Formula  Method  Remark  Calculated Eg [eV]
Σ53 (6-41)[11-2] symmetric tilt grain boundary in diamond-cubic Si  r²SCAN  from thin grains and few k-points, so it can be tenths of an eV off; may depend on the cell's size  1.00